Simulation summary

| Crystal | Space group | Theory | Formation energy [eV/atom] |
|---|---|---|---|
| Ir-In compound Ir$_3$In | #221 | MACE-MPA-0 (machine-learned potential) | 0.12 |
| Ti-Ta-Ru compound TiTa$_4$Ru$_5$ | #123 | r2SCAN | -0.45 |
| ordered Mg$_{0.25}$Hg$_{0.75}$S$_{0.5}$Se$_{0.5}$ | #156 | LDA | -0.47 |
| MgZn5S6 | Cm | PET-OMat-S (machine-learned potential) | -0.91 |
| IrCo2 | P-3m1 | PBEsol | 0.09 |
| Ga$_5$AlSb$_6$ (gallium aluminum antimonide) | #8 | revPBE | -0.19 |
| SnCuO2 | P4mm | r2SCAN+D3(BJ) | -0.93 |
| Pt-Zn-Ga compound Pt$_4$Zn$_3$Ga$_3$ | #10 | PBE | -0.52 |